1. amorphous In-Ga oxide (In:Ga = 3:1), O atom (bonded to 4 In; 3.32 Å from the defect) at interstitial H (charge +1; as a hydroxyl; nearest metals In at 2.5 Å, In at 2.6 Å, In at 2.8 Å, In at 2.9 Å and In at 2.9 Å): LAK on r2SCAN geometries (remark: such values missed their lab check; a learned potential made the glass; the sign means little, as η is near 1) ¹⁷O NMR quadrupolar coupling parameter C_Q 1.71 MHz
2. amorphous InGaZnO4, O atom (bonded to 1 In and 2 Ga; 3.39 Å from the defect) at an O vacancy (charge 0; the missing O was bonded to 2 In and 1 Ga; nearest metals Ga at 1.7 Å, In at 1.9 Å, In at 2.7 Å, In at 3.5 Å and In at 3.6 Å): LAK on r2SCAN geometries (remark: such values missed their lab check; a learned potential made the glass) ¹⁷O NMR quadrupolar coupling parameter C_Q 5.08 MHz